LDA+U predicts that Gd1 In1 Pd6 Y1 (space group P3m1, #156) (remark: doubtful: it includes the strain energy of another functional's geometry) has a ΔE_mix vs. P-3m1 Gd2Pd6In and P-3m1 Y2Pd6In of -0.064 meV/atom.